At the HSE12 level, a La_Ba center in Ca₅Ba₄ [I4/mmm] (1 of 12 replaced) shows a near-Fermi-level density of states (DOS, window half-width ≈ 0.4 eV) of 1.114 states/eV per atom.

According to hybrid DFT (HSE06), the (11-20) surface of K2AgAuTe2 [P-6m2] (7.0 Å film) has an electron affinity (EA) of 2.7 eV.

At the SG4 level, AlInSe₂ [I4/mcm] shows a lowest zone-center optical phonon frequency (negative if imaginary) of 28.68 cm-1.

According to hybrid DFT (HSE06), a neutral Ga vacancy (8-fold site) in InGa2Sn [P4/nmm] (32-atom cell, from the pure elements) (remark: doubtful: it includes the strain energy of another functional's geometry) has a formation enthalpy of 0.2 eV.

According to PBEsol+DMFT, a Re_Mn center in Mn₂LaGeSi [I4mm] (1 of 10 replaced) has a largest local d moment surviving at long times in the paramagnet of 3.330 μB and a highest instantaneous on-site magnetic moment of the d electrons of 3.535 μB.

According to r2SCAN+rVV10, the (010) surface of CaNi2In2 [C2/m] (7.9 Å film) has a WF of 3.9 eV.

At the HLE16 level, FeLaSrBaO₆ [F4̄3m] (remark: not the ground state) shows a highest spin magnetic moment among all atomic sites of 2.977 μB.

At the PET-MAD-S 1.6 (machine-learned potential) level, HfTiInN [P-3m1] shows a ΔH_f of -1.2 eV atom⁻¹.

At the DFT (r2SCAN) level, Nb5S2 [I4/mmm] shows a volume of 18 Å^3/atom.

According to PET-OMat-S (machine-learned potential), MoV₂Si [P4₂/mmc] has a bulk modulus of 201 GPa.

At the hybrid DFT (HSE06) level, the Al₂RhTa(110) surface [P4/mmm] (thickness t = 4.1 Å) shows a WF of 4.3 eV.

At the PBEsol+SOC level, CuErGe [P6₃mc] shows a net magnetization of 0.8 Bohr magnetons per atom.

At the r2SCAN+D3(BJ) level, a Se_S center (next to 2 Hg and 2 Zn) in Zn₂Hg₃MgS₆ [Cm] (1 of 18 replaced) (remark: doubtful: it includes the strain energy of another functional's geometry) shows a ΔE_sub of 0.2 eV.

At the DFT (PBEsol) level, La7Bi3N2 [Cmmm] (remark: without LO-TO splitting) shows a maximum zone-center phonon frequency (no LO-TO splitting) of 365 cm-1.

According to AM05, a Se_Cl center in cesium sodium iron chloride [I4/mmm] (1 of 18 replaced) (remark: doubtful: it includes the strain energy of another functional's geometry) has a ΔE_sub of 2.4 eV.

According to DFT (r2SCAN), HfNb4MoN6 [R3] has a ΔH_f of -1.3 eV atom⁻¹.

According to PBEsol+DMFT, the VCs₂F₄(100) surface [I4/mmm] (thickness t = 8.5 Å) (remark: not the ground state) has a largest local d moment surviving at long times in the paramagnet of 2.964 μB and a highest instantaneous on-site magnetic moment of the d electrons of 2.998 μB.

According to PET-MAD-S 1.6 (machine-learned potential), Cd₄S₃Te [Cm] (remark: without LO-TO splitting) has a maximum zone-center phonon frequency (no LO-TO splitting) of 283 cm-1.

At the r2SCAN+D4+SOC level, the SrBaNCl(112̄0) surface [R3m] (thickness t = 3.9 Å) shows a valence band maximum below the vacuum level of 2.5 eV.

According to r2SCAN-L, a neutral Cu vacancy in CaCu2Zn3 [P6/mmm] (36-atom cell, from the pure elements) (remark: doubtful: it includes the strain energy of another functional's geometry) has a formation enthalpy of 0.6 eV.

At the hybrid DFT (HSE06) level, a V_Ca⁰ center in Pd₆YCa [P4/mmm] (32 atoms per supercell, pure elements as reference) (remark: doubtful: it includes the strain energy of another functional's geometry) shows a formation enthalpy of 4.0 eV.

According to DFT (PBEsol), SnCu₂MgSe₄ [Pmn2₁] has a G_H of 19.96 GPa, an isotropic Young's modulus in the Voigt–Reuss–Hill (VRH) scheme of 53.88 GPa, a VRH Poisson's ratio of 0.350, a speed of sound (longitudinal, polycrystalline) of 4.096 km s⁻¹, an aggregate shear-wave velocity V_S of 1.969 km s⁻¹ and a Debye temperature (elastic) of 229.7 K.

At the r2SCAN+D3(BJ)-ATM level, the gallium tantalate(100) surface [I4₁md] (thickness t = 9.8 Å) shows a valence band maximum below the vacuum level of 7.7 eV.

At the DFT (r2SCAN) level, a Ga_B center in Rh₃MgB [Pm3̄m] (25% Ga substitution) shows a lattice parameter a of 4.145 Å, an average of the 6 shortest interatomic distances from the doping site of 2.432 Å and a relative change in mean atomic volume of 5.106 %.

According to hybrid DFT (HSE06), a Ca_Nb center in L12 Rh₃Nb (25% Ca substitution) has a near-Fermi-level density of states (DOS, window half-width ≈ 0.4 eV) of 0.556 states/eV per atom.

According to hybrid DFT (HSE06), Y6CoCu5 [Immm] has a calculated energy band gap of 0.0 eV.

At the mBEEF level, ZnAg₃Cu₃Ni [Amm2] (remark: doubtful: it includes the strain energy of another functional's geometry) shows a ΔH_f of 0.1 eV atom⁻¹.

At the rev-vdW-DF2 level, IrMnCl₆ [C2] shows a highest spin magnetic moment among all atomic sites of 3.793 μB.

According to GAM, an As_O center (2-fold site) in W₂NaRb₃O₈ [P3̄m1] (1 of 16 replaced) (remark: doubtful: it includes the strain energy of another functional's geometry) has a ΔE_sub of 5.0 eV.

At the r2SCAN+rVV10 level, a sheet of MnNi2S6 [C2/m] (1 layer) shows a highest spin magnetic moment among all atomic sites of 3.033 μB.

According to DFT (r2SCAN), a Hf_Sc center (next to 10 In and 2 Sc) in In₇Sc₃ [P1̄] (1 of 9 replaced) has a lattice parameter a of 4.395 Å, a length of lattice vector b of 6.309 Å, a lattice constant c of 8.538 Å, an average of the 12 shortest interatomic distances from the doping site of 3.164 Å and a relative change in mean atomic volume of -0.511 %.

According to hybrid DFT (HSE06), a V_S⁰ center (site 1 of 2) in Ge₄SSe₃ [Pm] (32 atoms per supercell, pure elements as reference) (remark: doubtful: it includes the strain energy of another functional's geometry) has a formation enthalpy of 2.4 eV.